First-principles data

[PBE] RuNiSi4 in R-3m, #166, at 12 GPa: mean atomic volume = 13 Å3/atom
[HSE06@PBE] BaSn3O4 in Cm, #8: computed Eg^dir = 1.489 eV